bare TiN(100), reaction [CH3S]* + MoCl5 → Cl* + [CH3S]MoCl4 at a full inhibitor layer of methanethiol (bound by MeSH → CH3S* + ½ H2; 6.2 per nm²), 1.78 nm² cell, gas at 10 Pa by transition-state theory on r2SCAN+rVV10 (remark: not checked against measurements; from a constrained structure, not a true saddle; its electronic state is in doubt; other bonds change too; the adsorbed precursor is ionized, so this holds only at about one per cell; with estimated vibrations) → log10 of the net rate per site in s⁻¹, ignoring competing reactions (550 °C) 1.0